[PBE] SnSi3O8 (C2/m, #12): mean Si-site bond distance (CN = 6) = 1.824 Å
[r2SCAN] Zr2SiGeO8 (Cm, #8): mean Si-site bond distance (CN = 6) = 1.924 Å
[r2SCAN] MoZrTi2Si4 (C2/m, #12): mean Si-site bond distance (CN = 6) = 2.505 Å
[PBE] Mo3Ti3Si5 (Cm, #8): mean Si-site bond distance (CN = 6) = 2.533 Å